{"formula": "CsRbAg2S6", "sg": "C2", "xc": "HSE06", "directionally averaged hole effective mass (harmonic mean) [m0]": 3.096, "mixing energy relative to CsAgS3 and RbAgS3 in the C2/c structure [meV per atom]": 1.560}
{"formula": "Ti3Ag3S8 (titanium silver sulfide)", "sg": "R-3m, no. 166", "case": "Sn_Ti center, sublattice concentration 1/6", "xc": "PBEsol", "substitution energy [eV]": 2.8}
{"formula": "Y6As2PS3", "sg": "P-1, no. 2", "xc": "HSE06", "DOS within ~0.4 eV of E_F [states/eV per atom]": 0.275}
{"formula": "Cs2MoOCl5(100) slab", "sg": "I4mm, no. 107", "case": "10.7 Å thick film", "xc": "HSE06", "ionization potential [eV]": 6.7}
{"formula": "ScZrZn2 intermetallic", "sg": "Fm-3m, no. 225", "xc": "LDA", "DOS within ~0.2 eV of E_F [states/eV per atom]": 0.948, "avg. Fermi velocity v_F [10⁵ m/s]": 2.463, "Hill shear modulus [GPa]": 45.06, "E_VRH [GPa]": 118.5, "c11 [GPa]": 133.9, "c12 [GPa]": 93.11}
{"formula": "SrCuGaN (strontium copper gallium nitride)", "sg": "P4/nmm, no. 129", "xc": "r²SCAN", "lattice parameter along the a axis [angstrom]": 3.786, "unit-cell edge length c [angstrom]": 9.573}
{"formula": "RbAgInCl6 (rubidium silver indium chloride)", "sg": "C2, no. 5", "xc": "LDA", "DOS within ~0.2 eV of E_F [states/eV per atom]": 0.604}
{"formula": "ordered WGe0.5Si1.5(001) slab", "sg": "P21/m, no. 11", "case": "7.9 Å thick film", "xc": "HSE03+SOC", "theoretical energy gap [eV]": 0.0}
{"formula": "Pd4Au3Sn intermetallic", "sg": "I4/mmm, no. 139", "case": "(100) facet, 8.4 Å thick film", "xc": "r²SCAN", "E_vac − E_F [eV]": 5.0}
{"formula": "Ir2Ni5Ga intermetallic", "sg": "Fmmm, no. 69", "xc": "PBEsol", "DOS within ~0.4 eV of E_F [states/eV per atom]": 1.353}
{"formula": "Pd2AgSe4", "sg": "I41/amd", "case": "Cu substituting for Ag, 1 in 4", "xc": "LDA", "DOS within ~0.4 eV of E_F [states/eV per atom]": 0.482}
{"formula": "Li2LaBiSe4", "sg": "P2/m", "case": "neutral Li vacancy (site 2 of 2), 32-atom cell", "xc": "HSE06", "theoretical max. energy gap near E_F [eV]": 1.873, "theoretical highest occupied to lowest unoccupied eigenvalue gap [eV]": 0.000}